When Nᵢ in alpha-niobium dioxide is calculated with hybrid DFT (HSE06) (remark: this charge state isn't settled), the minimum N–Nb interatomic distance in charge state +3 is 2.07 Å, the minimum N–Nb interatomic distance in charge state +1 is 2.05 Å and the minimum N–Nb interatomic distance in charge state -3 is 2.06 Å.